According to r2SCAN+rVV10, non-crystalline Si₀.₆B₀.₂₆Al₀.₁₄O₁.₈ (remark: a learned potential made the glass) has a c_v (harmonic, 500 K) of 1.02 J/g·K and a c_v (harmonic, 600 K) of 1.10 J/g·K.
According to DFT-r2SCAN, a-B₆Co₈₂P₅Zr₇ (remark: a learned potential made the glass; some cells are partly ordered) has a c_v (harmonic, 500 K) of 0.422 J/g·K and a c_v (harmonic, 600 K) of 0.427 J/g·K.
At the r2SCAN+rVV10 level, non-crystalline Si₀.₈₁B₀.₁₉O₁.₉₀₅ (remark: a learned potential made the glass; the cells have voids) shows a c_v (harmonic, 100 K) of 0.270 J/g·K, a c_v (harmonic, 150 K) of 0.419 J/g·K, a c_v (harmonic, 200 K) of 0.546 J/g·K, a c_v (harmonic, 250 K) of 0.656 J/g·K, a c_v (harmonic, 300 K) of 0.750 J/g·K and a c_v (harmonic, 400 K) of 0.897 J/g·K.
At the DFT-r2SCAN level, amorphous Fe73Nb14Ta13 (remark: a learned potential made the glass; some cells are partly ordered) shows a c_v (harmonic, 500 K) of 0.313 J/g·K and a c_v (harmonic, 600 K) of 0.316 J/g·K.
According to r2SCAN+rVV10, non-crystalline Zn₀.₅₈Sn₀.₃₁Mg₀.₁₁O₁.₃₁ (remark: a learned potential made the glass) has a c_v (harmonic, 500 K) of 0.531 J/g·K and a c_v (harmonic, 600 K) of 0.547 J/g·K.
According to DFT-r2SCAN, amorphous Ti63W23B14 (remark: a learned potential made the glass; some cells are partly ordered) has a c_v (harmonic, 100 K) of 0.174 J/g·K, a c_v (harmonic, 150 K) of 0.233 J/g·K, a c_v (harmonic, 200 K) of 0.266 J/g·K, a c_v (harmonic, 250 K) of 0.287 J/g·K, a c_v (harmonic, 300 K) of 0.300 J/g·K and a c_v (harmonic, 400 K) of 0.314 J/g·K.
At the r2SCAN+rVV10 level, amorphous P13S63Se24 (remark: a learned potential made the glass) shows a c_v (harmonic, 100 K) of 0.311 J/g·K, a c_v (harmonic, 150 K) of 0.394 J/g·K, a c_v (harmonic, 200 K) of 0.448 J/g·K, a c_v (harmonic, 250 K) of 0.483 J/g·K, a c_v (harmonic, 300 K) of 0.506 J/g·K and a c_v (harmonic, 400 K) of 0.534 J/g·K.
According to r2SCAN+rVV10, non-crystalline Ge₄₁S₅₉ (remark: a learned potential made the glass) has a c_v (harmonic, 500 K) of 0.492 J/g·K and a c_v (harmonic, 600 K) of 0.498 J/g·K.